Simulation summary

Formula & Symmetry & Case & Theory & Result & lab value \\
\hline
Tl3MoF6 & I4/m, #87 & - & r2SCAN & volume 19 Å³ per atom & - \\
CrRu3B8 & P-6m2, #187 & - & PBEsol & volume 9 Å³ per atom & - \\
SrTa2V2O11 & Cc, #9 & - & r2SCAN, static, by perturbation theory & powder average of the second-order non-linear coefficient d at zero frequency 1.93 pm/V; maximum static SHG coefficient for parallel polarizations 3.75 pm/V & - \\
AgZn2InTe4 & I-42m, #121 & - & r2SCAN+rVV10 & volume 31 Å³ per atom & - \\
BaBi2O4 & R-3m, #166 & - & Meep, on r2SCAN with the gap of HSE06 & wire-grid polarisation extinction ratio for 193 nm light 32.0 dB; wire-grid transmittance T at λ = 193 nm 30 % & - \\
YBO3 & P212121, #19 & - & HSE06+D3 & E_f -3.3 eV/atom & - \\
Ga2SbAs & Pmn21, #31 & start: r²SCAN, carriers: holes & G0W0@r2SCAN & minimum directional hole effective mass (G₀W₀) 0.09 m0; mh* (G0W0, heaviest direction) 1.07 m0; assured m*_DOS,h (G₀W₀) 0.24 m0; p-type Fermi surface complexity factor Nv*K* from G0W0 1.3; assured Nv*K* for holes from single-shot GW 1.3 & - \\
Cs2SnTe3 & Pbca, #61 & - & HSE06 & calculated direct gap Eg^dir 1.47 eV & - \\
SrCaSn2O6 & R-3, #148 & - & HSE06 & E_f -2.3 eV/atom & - \\
cubic LaAlO3 & - & - & HSE06 & E_f -3.4 eV/atom & LaAlO3 (perovskite, R-3c): formation enthalpy = -1801.6 kJ/mol, or -3.7345 eV/atom (298 K) \\
Sr2TiWO6 & Fm-3m, #225 & - & r2SCAN & calculated density 6.79 g cm⁻³; energy relative to competing phases 53 meV/atom; cohesive energy 6.37 eV/atom; DOS(EF) 0.26 per eV per atom & - \\
Cu3RuO6 & R-3, #148 & - & r2SCAN & bulk modulus 172 GPa & - \\